Formula  Space group  Case  Method  Remark  Result
barium gold nitride Ba₂AuN  R3m  -  SevenNet-l3i5 (machine-learned potential)  -  elastic constant C$_{44}$ 18.05 GPa; Poisson's ratio (Hill) 0.320; polycrystalline longitudinal sound velocity 2.898 km/s; transverse wave speed c$_{T}$ in a polycrystalline solid 1.490 km/s; elastic Debye temperature θ$_{D}$ 160.8 K
Ba$_{4}$Mg$_{4}$Bi$_{2}$SbAsH$_{4}$  Pm, #6  -  LDA  doubtful: it includes the strain energy of another functional's geometry  heat of formation -0.76 eV atom⁻¹
LiBaBO$_{3}$  P2$_{1}$/c, #14  Mn-for-Li substitution, site fraction 1/4  HSE06  -  lattice parameter a 6.728 Å; cell length b 7.041 Å; lattice parameter c 7.717 Å; average distance from the impurity site to the 5 nearest atoms 2.170 Å; lattice volume change on a per-atom basis 3.927 %
Sc$_{6}$O$_{3}$N$_{2}$  C2/m, #12  -  HSE06  -  average DOS within approximately ±0.4 eV of the Fermi level 0.296 states/eV per atom; mixing energy relative to Sc$_{6}$N$_{5}$ and Sc$_{6}$O$_{5}$ in the C2/m structure -68.90 meV atom⁻¹
HgGeF$_{6}$  R-3, #148  In-for-Hg substitution, site fraction 1/4  HSE06  doubtful  net magnetic moment of the simulation cell (spin only) 0.000 μB; largest on-site spin moment 0.000 μB
CsCl-type CsH  Pm-3m  (110) surface, 13.1 Å film  r2SCAN+D3(BJ)  -  IP 3.02 eV
YFBr$_{2}$  -  neutral F monovacancy in a sheet, supercell size: 36 atoms, reference: pure elements  r2SCAN  -  formation energy E$_{f}$ 6.92 eV
Ba₂ScRuO₆  Fm3̄m  La-on-Ba substitution, 1 out of 6  PBEsol  not the ground state; doubtful  substitution energy E$_{sub}$ -1.78 eV
MnAuSb  F-43m  -  LDA  -  magnetic moment 1.50 μ_B/atom
Ta$_{3}$WMo  C2/m, #12  -  EAM (force field)  -  average volume per atom 17.0 Å³ per atom
FeCuAs2O6  R3  -  PBEsol  -  lattice parameter a 5.365 Å; lattice parameter c 13.96 Å; density 5.226 g/cc; ⟨d$_{NN}$⟩ 1.877 Å; average distance from As to its 3 nearest neighbors 1.878 Å
Mg$_{4}$IrPdIn$_{2}$  P-6m2, #187  -  HSE06  -  theoretical band gap 0.00 eV